Simulation summary

monoclinic HfO2 (space group P21/c, monoclinic), W interstitial (W_i), spin-polarized, total moment 0 μB at charge state 0 and 1 μB at charge state -1 by DFT-r2SCAN (remark: the spin is unsure; a lower electronic state was found; from an extrapolated curve; such barriers missed their lab check, and real ones can be far lower) -> classical barrier to electron trapping by the defect in charge state 0, from configuration-coordinate curves 0.24 eV, Marcus barrier for electron capture in charge state 0 0.14 eV